Simulation summary

AM05 gives the In$_{5}$La$_{6}$Zn(1 0 0) surface [Cmmm, orthorhombic] (8.2 Å film) (remark: doubtful: it includes the strain energy of another functional's geometry) a surface energy of 0.93 J/m^2.
SOGGA gives a neutral vacancy on the phosphorus sublattice ($\mathrm{V_{P}}$) (next to 2 Al and 2 In) in ordered In$_{0.125}$Al$_{0.875}$P$_{0.375}$As$_{0.625}$ [Cm, monoclinic] (48-atom cell, from the pure elements) (remark: doubtful: it includes the strain energy of another functional's geometry) a formation energy E$_{f}$ of 2.96 eV.